First-principles data

DFT (PBEsol) predicts that CdMnS2 (cadmium manganese sulfide) (Cm, #8) has an average distance from the Mn site to its 4 nearest neighbors of 2.392 Å.